Q: What does DFT-r2SCAN give for orthorhombic Fe2AlSn (Pmn2_1)?
A: The largest atomic moment is 2.48 μB, the magnetisation is 0.00 T, the size of the spin polarisation at Fermi level is 0.00 % and the lead of parallel spins over the best other order is -15 meV per magnetic atom.

Task: estimate the DFT-PBEsol result for TiNb2Fe4Al (P4/mmm) (remark: the magnetic order is undecided).
Answer: largest atomic moment 0.36 μB, magnetisation 0.00 T, size of the spin polarisation at Fermi level 0.00 % and lead of parallel spins over the best other order -1 meV per magnetic atom

Task: estimate the DFT-r2SCAN result for hexagonal MnIr3 (P6_3/mmc).
Answer: largest atomic moment 3.32 μB, magnetisation 0.00 T, size of the spin polarisation at Fermi level 0.00 % and lead of parallel spins over the best other order -98 meV per magnetic atom

Task: estimate the r2SCAN+U result for BaMnCrO6 (P21/m).
Answer: largest atomic moment 2.51 μB, magnetisation 0.00 T and lead of parallel spins over the best other order -7 meV per magnetic atom

Task: estimate the DFT-r2SCAN result for Sm2Cr2Co15 (R-3m) (remark: 4f moments left out).
Answer: largest atomic moment 1.86 μB, magnetisation 1.10 T, size of the spin polarisation at Fermi level 53 % and lead of parallel spins over the best other order 124 meV per magnetic atom

Q: What does r2SCAN+U give for rhombohedral RbFe(CO3)2 (R-3)?
A: The largest atomic moment is 4.06 μB, the magnetisation is 0.00 T and the lead of parallel spins over the best other order is -17 meV per magnetic atom.

Task: estimate the DFT-r2SCAN result for Zr2VAl3 (P63/mmc).
Answer: largest atomic moment 2.17 μB, magnetisation 0.22 T, size of the spin polarisation at Fermi level 54 % and lead of parallel spins over the best other order 185.2 meV per magnetic atom

Task: estimate the r2SCAN+U result for orthorhombic Cu3ZnSi4O12 (Pmn2_1) (remark: the magnetic order is undecided).
Answer: largest atomic moment 0.74 μB, magnetisation 0.05 T and lead of parallel spins over the best other order -1 meV per magnetic atom

Q: What does DFT-r2SCAN give for V3W5Cu2 (P4/mmm)?
A: The largest atomic moment is 0.57 μB, the magnetisation is 0.00 T, the size of the spin polarisation at Fermi level is 0.00 % and the lead of parallel spins over the best other order is -6 meV per magnetic atom.

Task: estimate the DFT-r2SCAN result for triclinic Zn3AlCrN4 (P1) (remark: the magnetic order is undecided).
Answer: largest atomic moment 1.69 μB, magnetisation 0.12 T and size of the spin polarisation at Fermi level 49 %

Q: What does DFT-r2SCAN give for Y2Fe4AlSi3 (Amm2)?
A: The largest atomic moment is 2.58 μB, the magnetisation is 0.70 T, the size of the spin polarisation at Fermi level is 6 % and the lead of parallel spins over the best other order is 6 meV per magnetic atom.

Task: estimate the DFT-r2SCAN result for tetragonal BaTi2Se5 (I4/mmm) (remark: the magnetic order is undecided).
Answer: largest atomic moment 0.31 μB, magnetisation 0.03 T, size of the spin polarisation at Fermi level 66 % and lead of parallel spins over the best other order 0.0 meV per magnetic atom

Task: estimate the DFT-r2SCAN result for orthorhombic BaMnSc2S5 (Cmc2_1).
Answer: largest atomic moment 4.27 μB, magnetisation 0.00 T and lead of parallel spins over the best other order -15 meV per magnetic atom

Q: What does DFT-r2SCAN give for cubic Nb12Mn3Sn (Fm-3)?
A: The largest atomic moment is 3.39 μB, the magnetisation is 0.18 T, the size of the spin polarisation at Fermi level is 20 % and the lead of parallel spins over the best other order is 73 meV per magnetic atom.

Q: What does DFT-r2SCAN give for rhombohedral OsN2 (R-3)?
A: The largest atomic moment is 0.84 μB, the magnetisation is 0.00 T, the size of the spin polarisation at Fermi level is 0.00 % and the lead of parallel spins over the best other order is -20 meV per magnetic atom.

Task: estimate the DFT-r2SCAN result for orthorhombic Sr2MnN3 (Cmcm).
Answer: largest atomic moment 1.26 μB, magnetisation 0.00 T and lead of parallel spins over the best other order -86 meV per magnetic atom